r2SCAN meta-GGA run on orthorhombic CdZn₂SSe₂ (space group Imm2, orthorhombic) finished: volume = 24 Å³ per atom
r2SCAN+D3(BJ) run on SnPtS2Te2 (space group P2/m), -3.6% uniaxial strain along [100] finished: volume = 25 Å³ per atom